amorphous SiO2 with 4.1 OH/nm², band of the Si-O stretch of OH bonded to Si (mixed with the motion of the slab's own bonds; the lower in wavenumber of 2 such; one mode per cell) at the reacting site before the step O-SiHCl2* + H2O → O-SiHCl(OH)* + HCl (earlier: SiHCl3 binds at O-H and loses Cl as HCl), slab model with a cell area of 1.5 nm²; GGA-PBEsol (remark: one small patch, and a learned potential made the glass); ⟨d⟩ of the stretching bonds 1.637 angstrom
β-Si3N4(0001) with 6.0 NH2 and 6.0 NH per nm², band of the antisymmetric C-H stretch of CH3 bonded to O (mixed with the symmetric C-H stretch of CH3 bonded to C; 2 modes per cell) at the reacting site after the step N-H* + Hf(MeCp)2Me(OMe) → N-Hf(MeCp)2(OMe)* + CH4, 1.5 nm² cell; r²SCAN+rVV10 (remark: the product may have lower forms); ⟨d⟩ of the stretching bonds 1.098 angstrom; k∥ (Cartesian, interatomic, along the bond) 28.2 eV/Å²; proportion of the band due to the named motion 77 %